Relaxed structures from a DFT study of these cases:
- N on Si's site with added H near the interface of nitrided SiO2 on Si(001)
- N on Si's site near the interface of nitrided SiO2 on Si(001)

They can include metastable forms and reference structures, such as a clean host or a free molecule. Learned potentials proposed many of the starting structures, and made any amorphous part.

A periodic cell (H5N10O79Si168, charge -1), relaxed in r2SCAN:
262
Lattice="12.1738 0 0 0 12.1738 0 0.1774 0.0424 29.7856" pbc="T T T"
O 0.733 5.756 0.133
O 4.86 9.858 0.166
O 7.213 2.589 0.303
Si 10.697 11.714 0.33
Si 1.619 0.284 0.379
Si 8.761 3.044 0.565
O 1.276 3.395 0.636
Si 4.02 5.38 0.559
Si 10.763 7.883 0.613
Si 6.361 10.373 0.605
Si 5.781 1.91 0.673
Si 8.484 6.991 0.731
Si 3.413 9.284 0.718
Si 0.062 6.33 1.564
Si 9.782 1.25 1.737
Si 1.399 2.205 1.758
Si 10.929 9.877 1.824
Si 4.841 3.659 1.905
Si 8.597 4.961 1.891
Si 3.741 7.294 1.874
Si 7.337 8.643 1.898
Si 6.095 0.035 2.01
Si 2.409 10.931 1.978
Si 11.625 1.84 3.112
Si 10.541 5.436 3.1
Si 1.823 6.757 3.127
Si 8.014 0.616 3.229
Si 6.721 4.324 3.201
Si 5.541 7.924 3.242
Si 3.063 2.974 3.258
Si 9.146 9.283 3.254
Si 0.577 10.31 3.264
Si 4.229 11.643 3.31
Si 7.358 2.479 4.542
Si 11.026 3.645 4.539
Si 2.406 4.886 4.496
Si 9.828 7.32 4.454
Si 12.177 0.031 4.555
Si 6.119 6.106 4.601
Si 1.23 8.505 4.596
Si 4.88 9.76 4.58
Si 3.679 1.25 4.697
Si 8.553 11.023 4.671
Si 9.174 3.084 5.915
Si 0.634 4.28 5.925
Si 4.245 5.494 5.892
Si 7.99 6.715 5.878
Si 11.572 7.913 5.922
Si 3.067 9.134 5.939
Si 1.812 0.628 5.965
Si 5.553 1.869 5.958
Si 6.702 10.374 5.958
Si 10.385 11.622 5.989
Si 6.121 0.03 7.31
Si 9.739 1.277 7.333
Si 1.224 2.471 7.31
Si 4.883 3.696 7.29
Si 8.554 4.91 7.289
Si 12.187 6.103 7.292
Si 3.665 7.302 7.297
Si 7.337 8.517 7.274
Si 10.977 9.743 7.286
Si 2.449 10.962 7.291
Si 9.145 9.136 8.646
Si 0.634 10.323 8.637
Si 4.291 11.586 8.634
Si 7.907 0.651 8.709
Si 11.574 1.874 8.674
Si 3.057 3.078 8.659
Si 6.7 4.318 8.661
Si 10.364 5.533 8.66
Si 1.839 6.708 8.664
Si 5.506 7.904 8.655
Si 3.663 1.23 9.982
Si 10.967 3.72 10.01
Si 2.471 4.905 10.047
Si 1.24 8.53 10.038
Si 4.878 9.752 9.99
Si 8.525 10.948 10.006
Si 12.181 12.154 9.955
Si 7.237 2.493 10.064
Si 6.107 6.111 10.083
Si 9.777 7.35 10.059
Si 1.852 0.531 11.288
Si 9.127 3.108 11.336
Si 10.382 11.518 11.323
Si 0.616 4.313 11.376
Si 7.957 6.724 11.431
Si 11.617 7.937 11.44
Si 3.071 9.142 11.384
Si 6.691 10.35 11.363
Si 5.352 1.921 11.454
Si 4.259 5.565 11.473
Si 1.158 2.337 12.54
Si 9.734 1.208 12.555
Si 6.013 0.017 12.672
Si 8.555 4.871 12.792
Si 0.14 6.146 12.806
Si 3.628 7.405 12.847
Si 7.307 8.552 12.785
Si 11.003 9.783 12.812
Si 2.39 10.932 12.751
Si 4.652 3.739 12.922
Si 7.915 0.668 13.855
Si 11.575 1.662 13.903
Si 6.675 4.254 14.133
Si 10.489 5.415 14.106
Si 9.145 9.161 14.122
Si 4.222 11.532 14.065
Si 2.573 3.031 14.227
Si 5.505 7.964 14.205
Si 1.953 6.595 14.28
Si 0.631 10.385 14.26
Si 11.567 3.561 15.204
Si 7.589 2.445 15.349
Si 8.558 11.155 15.295
Si 3.785 1.266 15.351
N 1.225 3.702 15.35
Si 9.716 7.222 15.399
Si 5.952 5.99 15.525
Si 1.179 8.472 15.538
Si 0.139 0.143 15.59
Si 4.914 9.845 15.603
Si 5.856 1.361 16.561
Si 9.712 2.512 16.608
Si 10.201 0.041 16.655
Si 7.798 6.911 16.729
Si 6.622 11.255 16.658
Si 3.923 5.599 16.815
Si 11.353 8.074 16.832
Si 3.13 8.762 16.849
Si 2.099 0.999 16.903
Si 1.989 4.03 16.863
H 10.784 9.448 16.912
O 7.224 8.479 16.988
O 3.522 7.186 17.092
O 2.068 2.519 17.582
H 5.607 1.879 17.935
O 1.024 4.914 17.862
O 9.238 3.251 18.053
O 2.439 12.104 18.102
N 10.008 11.373 18.206
N 7.218 10.839 18.317
O 4.407 5.2 18.354
O 0.457 10.486 18.353
Si 7.074 9.135 18.48
N 3.013 9.399 18.495
Si 1.991 10.736 18.847
Si 8.415 6.724 19.025
O 5.615 8.761 19.037
Si 8.514 11.707 19.038
O 8.251 1.147 19.203
Si 11.219 7.484 19.172
Si 11.234 10.592 19.167
O 8.212 8.345 19.349
Si 8.499 2.743 19.411
Si 0.948 5.259 19.45
N 9.977 6.229 19.633
O 0.471 6.809 19.626
O 7.158 5.998 19.727
Si 4.133 8.733 19.652
O 7.037 3.396 19.756
Si 3.911 5.599 19.838
N 11.005 9.031 20.012
O 11.94 4.367 20.121
O 2.404 5.034 20.123
O 3.839 7.199 20.087
O 11.376 11.71 20.36
O 1.948 10.947 20.455
Si 6.619 4.744 20.571
Si 10.444 4.811 20.618
O 8.78 11.211 20.568
N 9.473 3.308 20.748
O 5.019 4.872 20.785
O 4.116 9.662 20.993
Si 10.118 11.693 21.382
Si 10.772 9.028 21.742
Si 2.944 10.557 21.663
O 7.4 4.889 21.995
O 9.889 0.916 22.067
O 10.606 5.337 22.169
O 9.476 8.183 22.218
Si 9.341 2.412 22.259
O 3.457 11.949 22.311
O 10.489 10.504 22.388
O 12.083 8.502 22.545
O 2.244 9.67 22.811
O 7.871 2.217 22.975
O 5.848 0.515 23.05
O 10.375 3.033 23.321
Si 7.096 5.61 23.406
Si 4.317 0.32 23.549
Si 11.026 4.495 23.49
O 5.495 5.556 23.492
O 7.525 7.168 23.543
O 0.458 4.407 23.603
Si 0.97 9.107 23.608
Si 8.808 8.156 23.702
Si 7.007 1.224 23.941
O 2.928 5.234 24.001
O 3.866 1.769 24.156
O 8.417 9.63 24.291
O 7.93 0.058 24.528
O 0.387 10.294 24.529
O 7.799 4.745 24.582
Si 4.401 5.43 24.64
H 9.755 7.561 24.639
O 1.387 7.904 24.602
Si 1.603 4.628 24.708
O 4.199 11.395 24.736
O 10.391 5.069 24.861
Si 8.745 10.987 25.132
O 10.3 11.448 25.076
O 6.213 1.954 25.201
Si 4.656 2.452 25.429
O 1.912 3.285 25.545
O 4.69 4.075 25.485
O 4.513 6.783 25.521
Si 9.025 4.643 25.637
Si 11.678 10.912 25.717
O 1.115 5.635 25.852
O 5.383 9.38 25.895
Si 0.892 7.204 25.971
Si 4.376 10.642 26.137
O 9.128 3.15 26.254
O 11.498 7.384 26.28
Si 5.277 7.854 26.47
O 0.362 12.041 26.487
O 2.989 9.986 26.686
O 8.364 10.772 26.69
O 8.775 5.664 26.846
O 6.752 7.331 26.791
N 3.801 2.039 26.896
O 11.282 9.853 26.864
Si 2.312 2.922 27.074
O 1.712 7.763 27.234
O 9.214 8.21 27.263
Si 10.816 8.397 27.331
O 4.854 11.73 27.256
O 10.818 1.484 27.492
Si 8.165 7.002 27.483
Si 9.42 2.268 27.59
O 1.177 2.002 27.723
Si 2.876 8.735 27.725
Si 12.261 0.83 27.763
N 8.25 1.054 27.842
H 7.285 1.36 27.803
O 4.311 7.961 27.772
Si 4.219 0.836 28.051
O 2.344 4.232 28.054
Si 8.449 11.551 28.109
O 9.541 3.312 28.843
O 11.344 8.127 28.819
O 9.872 11.318 28.88
O 2.954 0.415 28.978
O 5.359 1.465 29.01
O 7.298 10.866 29.021
O 7.942 6.779 29.054
H 5.1 5.616 29.179
O 2.563 9.205 29.225
N 0.219 0.096 29.347
Si 2.082 4.69 29.609

A periodic cell (H5N10O79Si168, charge -1), relaxed in r2SCAN:
262
Lattice="12.1738 0 0 0 12.1738 0 0.1774 0.0424 29.7856" pbc="T T T"
O 0.736 5.758 0.131
O 4.862 9.848 0.166
O 7.216 2.591 0.305
Si 10.701 11.714 0.332
Si 1.622 0.282 0.372
Si 8.766 3.042 0.569
O 1.282 3.397 0.635
Si 4.025 5.376 0.554
Si 10.766 7.878 0.593
Si 6.362 10.362 0.607
Si 5.783 1.912 0.67
Si 8.485 6.996 0.727
Si 3.414 9.278 0.718
Si 0.065 6.332 1.559
Si 9.791 1.249 1.737
Si 1.409 2.202 1.75
Si 10.937 9.871 1.81
Si 4.848 3.658 1.905
Si 8.602 4.963 1.886
Si 3.746 7.287 1.87
Si 7.342 8.64 1.904
Si 6.103 0.032 2.001
Si 2.417 10.929 1.97
Si 11.639 1.835 3.104
Si 10.548 5.436 3.095
Si 1.828 6.75 3.123
Si 8.023 0.611 3.221
Si 6.73 4.319 3.2
Si 5.545 7.915 3.24
Si 9.158 9.28 3.247
Si 0.587 10.299 3.247
Si 3.072 2.966 3.254
Si 4.238 11.637 3.301
Si 12.198 0.02 4.537
Si 7.369 2.469 4.538
Si 11.042 3.641 4.526
Si 2.415 4.878 4.49
Si 9.843 7.322 4.45
Si 6.13 6.101 4.599
Si 1.237 8.501 4.586
Si 4.888 9.754 4.571
Si 3.691 1.24 4.692
Si 8.568 11.02 4.661
Si 9.195 3.071 5.899
Si 0.645 4.273 5.919
Si 4.254 5.484 5.885
Si 8.006 6.715 5.867
Si 11.588 7.914 5.924
Si 3.071 9.13 5.926
Si 6.714 10.373 5.942
Si 1.826 0.615 5.959
Si 5.563 1.853 5.955
Si 10.413 11.604 5.965
Si 6.125 0.011 7.314
Si 9.776 1.251 7.297
Si 1.239 2.46 7.3
Si 4.897 3.683 7.28
Si 8.58 4.903 7.262
Si 12.201 6.098 7.286
Si 3.671 7.3 7.276
Si 7.361 8.526 7.256
Si 11.004 9.747 7.294
Si 2.459 10.95 7.29
Si 3.072 3.063 8.65
Si 6.734 4.303 8.623
Si 5.516 7.918 8.61
Si 9.168 9.136 8.643
Si 4.286 11.567 8.649
Si 7.956 0.611 8.661
Si 11.59 1.851 8.659
Si 10.379 5.519 8.65
Si 1.853 6.704 8.655
Si 0.656 10.335 8.662
Si 3.66 1.22 9.99
Si 7.321 2.456 9.981
Si 10.978 3.692 9.984
Si 2.483 4.895 10.028
Si 6.132 6.127 9.998
Si 9.781 7.335 10.046
Si 1.249 8.517 10.042
Si 4.881 9.723 10.003
Si 8.551 10.939 10.015
Si 12.216 12.176 9.993
Si 5.474 1.852 11.327
Si 9.151 3.087 11.324
Si 0.623 4.271 11.342
Si 10.405 11.53 11.339
Si 1.857 0.603 11.374
Si 4.325 5.543 11.384
Si 7.934 6.731 11.389
Si 11.611 7.932 11.433
Si 3.066 9.114 11.413
Si 6.705 10.321 11.363
Si 9.811 1.23 12.59
Si 6.055 12.175 12.649
Si 1.272 2.461 12.694
Si 4.9 3.685 12.706
Si 8.509 4.879 12.724
Si 12.204 6.059 12.748
Si 3.657 7.313 12.834
Si 7.293 8.523 12.795
Si 10.995 9.767 12.812
Si 2.404 10.936 12.766
Si 7.949 0.667 13.841
Si 11.624 1.769 13.986
Si 3.003 3.33 14.03
Si 6.709 4.253 14.116
Si 10.348 5.425 14.055
Si 1.881 6.414 14.145
Si 9.13 9.164 14.132
Si 4.237 11.594 14.06
Si 5.485 7.928 14.235
Si 0.635 10.32 14.254
Si 3.787 1.392 15.298
Si 7.522 2.408 15.342
Si 11.274 3.666 15.334
Si 8.539 11.156 15.301
Si 9.685 7.227 15.395
Si 1.178 8.333 15.544
Si 0.098 0.12 15.579
N 0.677 4.213 15.616
Si 5.909 5.934 15.566
Si 4.888 9.857 15.592
Si 5.805 1.344 16.561
Si 9.544 2.527 16.644
Si 10.158 0.058 16.671
Si 7.777 6.889 16.73
Si 6.599 11.244 16.663
Si 2.036 1.041 16.789
Si 3.123 8.734 16.838
Si 1.756 4.131 16.884
Si 3.845 5.537 16.917
Si 11.356 7.992 16.86
H 10.844 9.393 16.922
O 7.189 8.453 16.992
O 3.527 7.159 17.077
O 1.891 2.552 17.442
H 5.604 1.881 17.936
O 2.436 12.12 17.964
O 9.079 3.263 18.094
O 1.127 4.975 18.145
N 9.983 11.369 18.213
O 0.441 10.514 18.347
N 7.2 10.819 18.32
O 4.25 5.149 18.468
Si 7.048 9.115 18.483
N 2.987 9.413 18.469
Si 1.99 10.789 18.782
Si 8.401 6.697 19.022
O 5.583 8.756 19.034
Si 8.49 11.69 19.056
Si 11.21 7.468 19.233
Si 11.221 10.603 19.17
O 8.214 1.124 19.253
O 8.173 8.313 19.357
Si 8.421 2.725 19.475
Si 4.1 8.759 19.646
Si 0.951 5.293 19.698
O 7.146 5.927 19.682
N 9.954 6.217 19.666
O 0.429 6.839 19.822
O 6.955 3.34 19.875
Si 3.856 5.622 19.965
N 10.983 9.044 20.017
O 3.798 7.236 20.104
O 11.921 4.38 20.3
O 2.384 5.097 20.432
O 1.984 11.064 20.381
O 11.357 11.721 20.365
Si 6.598 4.745 20.618
O 8.769 11.182 20.581
Si 10.393 4.818 20.688
N 9.432 3.308 20.781
O 5.014 4.931 20.87
O 4.089 9.709 20.971
Si 10.1 11.692 21.39
Si 2.921 10.626 21.619
Si 10.75 9.037 21.748
O 7.415 4.943 22.012
O 9.847 0.908 22.082
O 10.501 5.355 22.244
O 9.441 8.206 22.212
Si 9.328 2.412 22.291
O 3.451 11.992 22.304
O 10.491 10.514 22.4
O 12.045 8.492 22.565
O 2.17 9.739 22.735
O 7.864 2.24 23.021
O 5.845 0.531 23.07
O 10.388 3.02 23.338
Si 7.1 5.634 23.434
Si 11.003 4.497 23.525
O 5.501 5.558 23.519
Si 4.309 0.343 23.551
O 0.44 4.443 23.599
O 7.509 7.194 23.58
Si 0.954 9.129 23.586
Si 8.801 8.173 23.708
Si 6.998 1.238 23.971
O 2.929 5.232 23.992
O 3.861 1.792 24.161
O 8.418 9.648 24.299
O 0.376 10.293 24.54
O 7.918 0.07 24.559
O 7.806 4.761 24.599
H 9.763 7.571 24.625
O 1.432 7.935 24.57
Si 1.595 4.645 24.698
Si 4.392 5.44 24.651
O 4.176 11.41 24.73
O 10.398 5.04 24.922
Si 8.744 10.999 25.144
O 10.297 11.466 25.084
O 6.199 1.966 25.227
Si 4.644 2.469 25.441
O 1.886 3.301 25.544
O 4.675 4.091 25.508
O 4.497 6.801 25.521
Si 9.014 4.633 25.669
Si 11.673 10.923 25.725
O 1.131 5.669 25.837
Si 0.915 7.24 25.937
O 5.377 9.396 25.885
Si 4.374 10.661 26.132
O 11.518 7.433 26.227
O 9.093 3.133 26.27
Si 5.274 7.87 26.463
O 0.369 12.049 26.485
O 2.992 10.013 26.699
O 8.369 10.765 26.699
O 6.75 7.342 26.778
N 3.78 2.049 26.898
O 8.756 5.647 26.882
O 11.27 9.877 26.883
Si 2.293 2.934 27.07
O 1.716 7.79 27.213
O 9.222 8.198 27.236
O 4.864 11.752 27.244
Si 10.822 8.401 27.31
O 10.807 1.47 27.491
Si 8.158 7.01 27.481
Si 9.41 2.254 27.6
O 1.161 2.016 27.728
Si 2.88 8.752 27.724
Si 12.257 0.833 27.763
H 7.275 1.345 27.802
O 4.316 7.98 27.77
N 8.24 1.043 27.86
Si 4.214 0.847 28.046
O 2.332 4.245 28.048
Si 8.447 11.541 28.119
O 9.55 3.301 28.848
O 11.344 8.097 28.795
O 9.868 11.314 28.892
O 2.953 0.41 28.968
O 5.352 1.479 29.007
O 7.298 10.843 29.021
O 7.925 6.815 29.054
H 5.105 5.616 29.174
O 2.56 9.201 29.229
N 0.221 0.095 29.344
Si 2.084 4.692 29.606

A periodic cell (H5N10O79Si168, net moment 1 μB), relaxed in r2SCAN:
262
Lattice="12.1738 0 0 0 12.1738 0 0.1774 0.0424 29.7856" pbc="T T T"
O 0.725 5.758 0.139
O 4.852 9.859 0.173
O 7.207 2.589 0.312
Si 10.691 11.715 0.332
Si 1.613 0.284 0.379
Si 8.755 3.044 0.568
O 1.267 3.4 0.644
Si 4.012 5.381 0.561
Si 10.756 7.882 0.612
Si 6.354 10.374 0.606
Si 5.774 1.91 0.676
Si 8.476 6.992 0.732
Si 3.405 9.284 0.72
Si 0.055 6.331 1.566
Si 9.776 1.25 1.741
Si 1.392 2.205 1.758
Si 10.922 9.876 1.825
Si 4.834 3.66 1.906
Si 8.589 4.961 1.893
Si 3.733 7.294 1.876
Si 7.329 8.644 1.9
Si 6.088 0.035 2.013
Si 2.4 10.93 1.98
Si 11.619 1.84 3.114
Si 10.532 5.436 3.102
Si 1.816 6.757 3.129
Si 8.006 0.615 3.23
Si 6.713 4.323 3.203
Si 5.534 7.923 3.242
Si 3.056 2.974 3.259
Si 9.138 9.283 3.254
Si 0.569 10.309 3.264
Si 4.22 11.643 3.309
Si 7.348 2.476 4.543
Si 11.017 3.644 4.538
Si 2.398 4.885 4.496
Si 9.818 7.319 4.454
Si 12.168 0.03 4.555
Si 6.111 6.106 4.6
Si 1.221 8.505 4.596
Si 4.871 9.76 4.578
Si 3.67 1.249 4.697
Si 8.544 11.021 4.671
Si 9.165 3.081 5.914
Si 0.625 4.279 5.923
Si 4.236 5.493 5.891
Si 7.98 6.715 5.878
Si 11.562 7.914 5.92
Si 3.058 9.134 5.937
Si 1.804 0.627 5.964
Si 5.542 1.865 5.959
Si 6.691 10.375 5.954
Si 10.375 11.621 5.988
Si 6.109 0.025 7.313
Si 9.727 1.274 7.331
Si 1.215 2.47 7.307
Si 4.874 3.694 7.288
Si 8.543 4.907 7.286
Si 12.175 6.102 7.288
Si 3.656 7.302 7.293
Si 7.324 8.519 7.269
Si 10.968 9.742 7.284
Si 2.44 10.962 7.29
Si 9.129 9.145 8.638
Si 0.625 10.326 8.634
Si 4.277 11.581 8.639
Si 7.895 0.65 8.709
Si 11.563 1.869 8.668
Si 3.05 3.073 8.655
Si 6.691 4.314 8.66
Si 10.352 5.532 8.655
Si 1.828 6.708 8.656
Si 5.494 7.904 8.652
Si 3.654 1.229 9.983
Si 10.949 3.713 9.999
Si 2.46 4.903 10.034
Si 9.744 7.352 10.041
Si 1.228 8.527 10.03
Si 4.869 9.746 9.997
Si 8.514 10.951 10.008
Si 12.17 12.154 9.955
Si 7.226 2.491 10.066
Si 6.1 6.112 10.075
Si 1.843 0.529 11.285
Si 9.117 3.106 11.337
Si 10.37 11.53 11.324
Si 0.609 4.291 11.352
Si 7.94 6.725 11.434
Si 11.576 7.969 11.405
Si 3.05 9.142 11.389
Si 6.681 10.35 11.367
Si 5.345 1.911 11.457
Si 4.255 5.54 11.457
Si 1.155 2.332 12.545
Si 9.729 1.216 12.567
Si 12.194 6.123 12.726
Si 6.01 12.188 12.68
Si 8.53 4.865 12.787
Si 3.675 7.388 12.832
Si 7.295 8.553 12.789
Si 10.977 9.792 12.812
Si 2.386 10.937 12.757
Si 4.656 3.735 12.923
Si 7.91 0.671 13.865
Si 11.572 1.683 13.914
Si 6.669 4.248 14.145
Si 10.445 5.411 14.115
Si 1.769 6.857 14.092
Si 9.128 9.17 14.131
Si 4.22 11.528 14.072
Si 2.584 3.032 14.218
Si 5.511 7.961 14.238
Si 0.607 10.417 14.247
Si 11.577 3.59 15.205
N 1.26 3.807 15.315
Si 8.551 11.162 15.311
Si 3.791 1.265 15.352
Si 7.587 2.445 15.361
Si 9.705 7.232 15.399
Si 5.982 5.989 15.547
Si 0.127 0.161 15.599
Si 1.128 8.548 15.61
Si 4.909 9.847 15.618
Si 5.853 1.365 16.577
Si 9.712 2.524 16.627
Si 10.195 0.047 16.674
Si 6.619 11.258 16.679
Si 7.813 6.92 16.757
Si 2.098 0.999 16.895
Si 2.001 4.051 16.855
Si 3.979 5.593 16.869
Si 11.309 8.081 16.863
Si 3.132 8.759 16.861
H 10.731 9.452 16.932
O 3.472 7.157 17.029
O 7.228 8.485 17.003
O 2.056 2.533 17.545
H 5.592 1.89 17.945
O 1.056 4.936 17.863
O 9.227 3.26 18.064
O 2.431 12.101 18.09
N 10.005 11.377 18.218
N 7.213 10.841 18.333
O 4.425 5.214 18.4
O 0.449 10.482 18.357
Si 7.068 9.138 18.497
N 3.004 9.39 18.501
Si 1.985 10.737 18.851
O 5.601 8.755 19.03
Si 8.411 6.728 19.054
Si 8.511 11.712 19.056
O 8.246 1.151 19.204
Si 11.209 7.488 19.202
Si 11.231 10.596 19.185
Si 8.493 2.747 19.428
O 8.2 8.348 19.372
Si 0.949 5.266 19.456
O 0.471 6.815 19.627
O 7.148 5.993 19.731
N 9.973 6.233 19.652
Si 4.129 8.742 19.672
O 7.029 3.397 19.774
Si 3.909 5.606 19.885
N 11.001 9.036 20.029
O 11.935 4.368 20.102
O 2.401 5.036 20.139
O 3.829 7.208 20.104
O 11.376 11.716 20.371
O 1.952 10.958 20.453
Si 6.619 4.745 20.596
Si 10.445 4.807 20.63
O 8.783 11.214 20.581
N 9.472 3.311 20.757
O 5.019 4.877 20.819
O 4.117 9.681 20.997
Si 10.119 11.699 21.399
Si 2.941 10.574 21.673
Si 10.77 9.032 21.764
O 7.411 4.901 22.007
O 9.884 0.923 22.076
O 10.621 5.336 22.173
O 9.473 8.188 22.231
Si 9.335 2.418 22.276
O 3.453 11.965 22.314
O 10.494 10.51 22.402
O 12.084 8.502 22.555
O 2.236 9.68 22.808
O 7.864 2.225 22.983
O 5.846 0.52 23.061
O 10.373 3.039 23.331
Si 7.096 5.617 23.423
Si 11.032 4.497 23.502
O 5.496 5.548 23.502
O 7.514 7.177 23.549
Si 4.314 0.33 23.559
O 0.463 4.404 23.605
Si 0.973 9.108 23.619
Si 8.798 8.163 23.716
Si 7.003 1.23 23.953
O 2.929 5.233 24.008
O 3.865 1.779 24.164
O 8.411 9.64 24.294
O 7.935 0.068 24.534
O 0.387 10.289 24.544
O 7.805 4.753 24.593
O 1.402 7.902 24.602
Si 1.604 4.628 24.715
Si 4.4 5.431 24.652
H 9.742 7.564 24.653
O 4.186 11.4 24.739
O 10.396 5.076 24.868
Si 8.743 10.994 25.139
O 10.3 11.447 25.082
O 6.21 1.959 25.212
Si 4.653 2.458 25.441
O 4.688 4.08 25.502
O 4.513 6.79 25.522
O 1.908 3.285 25.553
Si 9.031 4.649 25.648
Si 11.677 10.915 25.728
O 1.108 5.636 25.853
O 5.38 9.386 25.894
Si 0.895 7.206 25.971
Si 4.37 10.645 26.139
O 9.131 3.154 26.259
O 11.502 7.403 26.271
Si 5.278 7.86 26.472
O 0.364 12.048 26.489
O 2.985 9.987 26.69
O 8.359 10.775 26.695
O 6.756 7.337 26.787
N 3.795 2.04 26.905
O 8.781 5.668 26.858
O 11.282 9.865 26.884
Si 2.307 2.923 27.081
O 1.716 7.758 27.236
O 9.216 8.215 27.267
Si 10.818 8.403 27.334
O 4.851 11.732 27.258
O 10.813 1.482 27.498
Si 8.165 7.009 27.485
Si 9.417 2.269 27.594
O 1.172 2.005 27.736
Si 2.877 8.735 27.727
Si 12.257 0.832 27.767
N 8.243 1.058 27.845
H 7.279 1.365 27.797
O 4.315 7.967 27.776
Si 4.214 0.835 28.055
O 2.337 4.236 28.059
Si 8.441 11.555 28.114
O 9.538 3.312 28.849
O 11.344 8.118 28.821
O 9.862 11.321 28.888
O 2.95 0.41 28.983
O 5.353 1.463 29.016
O 7.29 10.869 29.025
O 7.933 6.786 29.056
H 5.095 5.622 29.184
O 2.558 9.202 29.228
N 0.213 0.095 29.351
Si 2.074 4.692 29.612
